Calculated properties

With r²SCAN, we obtain for Zn2GaPN4(001) [I-4] (terminated by half a plane of N, with ZnGa beneath) a workfunction of 4.49 eV.

Calculations on the (10-10) surface of TbZnSn [P63/mmc] (ending in half a plane of Tb over ZnSn) with r²SCAN yield a workfunction of 3.27 eV.